Simulation summary

- LiInHf2S6 in I41/amd, (101) surface: r²SCAN+rVV10 (remark: may be polar) surface energy 0.80 J/m2
- Ta3SeI4Br3 in No. 186: r²SCAN+rVV10 energy of formation -0.81 eV/atom
- (10-10)-oriented lanthanum sulfofluoride surface in No. 194: r2SCAN surface energy 0.59 J/m2
- (100)-oriented Sr3CuO2(O2)2 surface in No. 14: r²SCAN+U+rVV10 surface energy 0.61 J/m2
- Zr3TeO8 in P21/c: r2SCAN net moment 0.00 μB/atom
- ErMo15C8 in No. 8: r2SCAN volume 12.7 Å³/atom
- cubic zinc(II) sulfide: r2SCAN change of the mean refractive index with pressure 0.28 10⁻³ per GPa, largest stress-optic coefficient 18.28 per TPa, largest acousto-optic figure of merit for longitudinal sound 2.17 10⁻¹⁵ s³/kg, largest Brillouin figure n⁷p²/ρv 69.5 10⁻⁹ m² s/kg
- TaMoO4 in No. 113: HSE06 energy of formation -2.43 eV/atom